Computed values

a-InGaZnO (In:Ga:Zn = 2:2:1), O atom (bonded to 1 In and 2 Zn at 1.90 to 2.09 Å), defect-free, quenched sample 7 by HSE06 on r2SCAN geometries (remark: such values missed their lab check; a learned potential made the glass) => C_Q (e²qQ/h) of ¹⁷O 5.41 MHz
amorphous oxide of In and Ga in the atomic ratio 1:1, O atom (bonded to 1 In and 2 Ga; 3.39 Å from the defect) at an O vacancy holding one H (charge -1; as H on metal; the missing O was bonded to 3 In; nearest metals In at 1.7 Å, In at 1.9 Å, In at 2.4 Å, Ga at 3.4 Å and In at 3.4 Å) by HSE06 on r2SCAN geometries (remark: such values missed their lab check; a learned potential made the glass; metals trap two of the electrons, and in HSE06 such forms are almost never as stable as charge +1) => C_Q (e²qQ/h) of ¹⁷O 5.56 MHz